Simulation summary

- AcSCl in P4/nmm: HSE06 hybrid DFT computed band-gap energy 4.11 eV
- MoMn2Ge5 in P-4n2: r2SCAN meta-GGA magnetization M 0.25 μ_B/atom